formula, symmetry, functional, remark, ΔHf [eV per atom], experimental value
monoclinic Sn₂Si₄C₅Ge, Pm, PET-MAD-S 1.6 (machine-learned potential), -, 0.26, -
monoclinic In₂Al₃Ga₃N₂As₆, C2, PBE, -, -0.30, -
monoclinic Zr₃Ti₄NbN₈, Pm, PBE, -, -1.62, -
tetragonal Ge₅SiN₈, I4̄, SevenNet-0 (machine-learned potential), -, -0.22, -
cubic Cu₂O, Pn3̄m, MACE-MPA-0+D3(BJ) (machine-learned potential), -, -0.40, "formation enthalpy -166.7 kJ/mol, or -0.5759 eV/atom (cubic, 298 K)"
In2PAs, Pmn21, PET-OMat-S (machine-learned potential), -, -0.23, -
HfTiSbP, P63mc, PBE, -, -0.96, -
YCoNi3B, C222, SevenNet-l3i5 (machine-learned potential), -, -0.44, -
NaLi3PbO4, P-1, r2SCAN, -, -1.67, -
cubic BaCaRu₂O₆, Fm3̄m, MACE-MPA-0 (machine-learned potential), -, -1.82, -
monoclinic GeSiN₂S, Cm, PBE, doubtful, -0.50, -
BiSbSeTe2, R3m, revPBE+D3(BJ), -, -0.25, -
tetragonal Th₂Zn, I4/mcm, r2SCAN, -, -0.18, -
CaCdCl4, C2/m, r2SCAN+D3(BJ), doubtful: it includes the strain energy of another functional's geometry, -2.08, -
α-NiS, -, vdW-DF-C09, -, -0.52, "formation enthalpy -92.8 kJ/mol (NiAs type, 298 K)"
TiNb2N3, Cmcm, PBEsol, -, -1.48, -